K$_2$RbCsI$_4$ (space group P2/m), at 4 GPa by r2SCAN+D3(BJ)-ATM => volume 39.5 Å³ per atom
Li$_2$KPS$_4$ (space group I$\bar{4}$2m), on the lattice of KLi2AsS4 by r2SCAN+D4 => mean electronic relative permittivity 3.731, long-wavelength refractive index (mean over directions) 1.932, birefringence (extraordinary less ordinary index) 0.004
W2MoC3 (space group Cm) by HSE06 => density of states within about 0.2 eV of the Fermi level 0.122 states/eV per atom
Li$_2$Sr$_2$PBi (space group P$\bar{6}$m2) by PBEsol => formation energy -0.88 eV per atom
Gd$_2$N (space group R$\bar{3}$m) by HSE06 => magnetic moment 5.08 μB per atom
1T-PtS2 (space group P-3m1), +2.25% shear strain between [1-100] and [0001] by r2SCAN+D3(BJ) => computed smallest direct gap 0.976 eV
Ti$_3$C$_2$Ge MAX phase by OFR2 => density of states within about 0.4 eV of the Fermi level 0.324 states/eV per atom
CuAu$_2$SbSe$_4$ (space group I$\bar{4}$2m), at 2 GPa by r²SCAN => computed band gap 0.00 eV
BiRhLaO6 (space group P312, trigonal) by PBEsol => elastic constant C13 97.45 GPa, elastic constant C33 139.5 GPa, elastic constant C44 55.81 GPa, largest spin moment on one atom 0.504 μB, Poisson's ratio (Hill average) 0.338, longitudinal speed of sound in a polycrystal 5.222 km/s
In$_3$ScO$_6$ (space group R3) by PBEsol => static dielectric constant 14.7
Zn$_2$Si$_2$Sb$_3$As (space group C2) by r²SCAN => density 5.033 g/cm³, mean distance to the nearest neighbour 2.487 Å, lattice constant a 13.05 Å, lattice constant b 5.965 Å, lattice constant c 5.939 Å, β of the conventional cell 116.5 °
ordered Ta$_{0.5}$Nb$_{0.5}$Mo$_3$ (space group P4/mmm), -1% biaxial strain in the (100) plane by r²SCAN => lattice constant c 6.308 Å, density 11.05 g/cm³, mean distance to the nearest neighbour 2.728 Å, shortest distance from Nb to its first shell of neighbours 2.729 Å, longest distance from Nb to its first shell of neighbours 2.762 Å, strain normal to the (100) plane 0.934 %
2H-SnS$_2$, -1.6% biaxial strain in the (10-10) plane by BEEF-vdW => lowest optical phonon at the zone centre (negative if imaginary) 186.2 cm⁻¹
CaRbH$_2$F (space group P4/mmm) by r²SCAN => lowest optical phonon at the zone centre (negative if imaginary) 71.97 cm⁻¹
Al$_5$N$_2$As$_3$ (space group Imm2) by rev-vdW-DF2 (remark: doubtful: it includes the strain energy of another functional's geometry) => formation energy -0.68 eV per atom
ordered Ga$_{0.5}$Al$_{0.5}$Sb (space group Pmm2) by PBEsol (remark: without LO-TO splitting) => highest zone-center phonon 324 cm⁻¹
ordered Ga$_{0.5}$Al$_{0.5}$Bi (space group R3m) by SevenNet-l3i5 (machine-learned potential) => volume 33.7 Å³ per atom
PtCuF$_6$ (space group R$\bar{3}$), +2% uniaxial strain along [0001] by PBEsol => density of states within about 0.2 eV of the Fermi level 0.680 states/eV per atom, spin polarisation near the Fermi level -99.85 %, largest spin moment on one atom 0.658 μB, energy relative to the unstrained cell 0.745 meV/atom, uniaxial stress, positive in tension 1.063 GPa
OsLaSi$_3$ (space group I4mm) by LAK => volume 18.5 Å³ per atom
ZnPb$_6$S$_2$Se$_5$ (space group R3m) by r2SCAN+SOC (remark: doubtful: it includes the strain energy of another functional's geometry) => formation energy -0.45 eV per atom
GeF$_4$ (space group I$\bar{4}$3m), at 6 GPa by PBEsol+D3(BJ) => lowest optical phonon at the zone centre (negative if imaginary) 138.4 cm⁻¹
Ni$_3$ZrSi$_2$ (space group P6/mmm) by BEEF-vdW => density of states within about 0.2 eV of the Fermi level 0.920 states/eV per atom, spin polarisation near the Fermi level -18.80 %, largest spin moment on one atom 0.239 μB
CsBeBrCl2 (space group Cc) by PBEsol => volume 31.2 Å³ per atom
InTi$_2$O (space group P6$_3$/mmc) by HSE06 => computed band gap 0.00 eV